At the DFT (r2SCAN) level, an O atom (bonded to 3 Ga at 1.83 to 1.90 Å) in amorphous InGaZnO4 of low density (5.53 g/cm³) (defect-free, quenched sample 7) (remark: such values missed their lab check; a learned potential made the glass) shows a nuclear quadrupole coupling constant C_Q of ¹⁷O of 4.34 MHz and an asymmetry parameter of the nuclear quadrupole interaction of 0.81.